According to r2SCAN+U, F2Li5O8P2V (space group P21/c) has a F 2p orbital occupancy per atom of 5.7 and an occupied F 2p band center relative to the valence band maximum of -4.50 eV.
According to r²SCAN, Al4Ba2CuSi3 (space group P-4m2) has a Ba 5p orbital occupancy per atom of 5.9, a DOS-weighted average of E − EF over occupied Ba 5p states of -13.76 eV, a Cu 3d orbital occupancy per atom of 9.7, a DOS-weighted average of E − EF over occupied Cu 3d states of -3.28 eV, an Al 3p orbital occupancy per atom of 2.3 and a DOS-weighted average of E − EF over occupied Al 3p states of -3.99 eV.
According to r2SCAN+rVV10, mercurous azide (HgN3) (space group P21/c) has a CBM effective mass of 1.70 m_e.
According to r2SCAN+rVV10, AgI2Rb3 (space group I4/mmm) has a CBM effective mass of 0.55 m_e.
At the r2SCAN+U+rVV10 level, Sr2CrCl6 (space group P21/c) shows a magnitude of the Cr quadrupole coupling constant of 24.8 MHz and a maximum chromium nuclear quadrupole resonance (NQR) frequency of 12.6 MHz.
According to r²SCAN, La3Ni2Si4 (space group C2/m) has an enthalpy of formation of -0.77 eV atom⁻¹.
According to r²SCAN, C4HfZr4 (space group I4/m) has a Hf 5d orbital occupancy per atom of 2.7, a Zr 4d orbital occupancy per atom of 2.8, a C 2p orbital occupancy per atom of 3.3 and a DOS-weighted average of E − EF over occupied C 2p states of -2.93 eV.
At the HSE06 level, C14H32N2O8P2 (space group P-1) shows a calculated energy gap of 5.67 eV.
According to r²SCAN, CuF3 (space group P6322) has a bulk elastic modulus of 95 GPa.
At the r²SCAN level, the 155Gd Mössbauer spectrum of Ba2GdFeO6 (space group Fm-3m) shows a δ(Gd) relative to the SmPd3 source of 0.45 mm/s, a quadrupole coupling eQV_zz at the Gd site of 0.21 mm/s, an EFG tensor eigenvalue Vzz for Gd of 0.48 ×10²¹ V/m² and an EFG asymmetry parameter η at the Gd site of 0.00.
According to r2SCAN+U, CrNaO5P (space group C2/c) has an enthalpy of formation of -2.37 eV atom⁻¹.
At the r2SCAN+U level, Bi2NiO6Ti (space group P21/c) shows a largest spin magnetic moment in an atom-centered sphere of 1.70 μ_B and an energy change from the most favourable altermagnetic order to the most favourable competing order of -4.0 meV per magnetic atom.
At the r2SCAN+U level, Ca3NiO6Ti (space group R-3c) shows a volume magnetization μ0M of 0.18 T.
According to HSE06, Ba5RhAg2O (space group Cmc21) has a calculated energy gap of 0.00 eV.
According to r²SCAN, Nb2RhW (space group P4/mmm) has an optical dielectric constant (real part, 633 nm) of -11 and an imaginary relative permittivity (2nk) at 633 nm of 39.
According to r²SCAN, Al2Fe2IrRhTi2 (space group P-4m2) has a pressure coefficient of the band gap dE_g/dP of 2.2 meV/GPa, a calculated band gap volume deformation potential of -0.48 eV, a calculated volume deformation potential of the minimum direct band gap of -0.49 eV and a B of 221 GPa.